Within DFT-r2SCAN, GeTe (R3m) (polar rhombohedral structure, in tension along [2-1-10], other stresses relaxed) (remark: past the first instability in r2SCAN) is found to have a smallest germanium–tellurium separation at maximum stress between atoms that were neighbours at zero strain of 2.71 Å and a maximum Ge–Te bond length at peak stress (bonds as defined in the unstrained crystal) of 3.58 Å.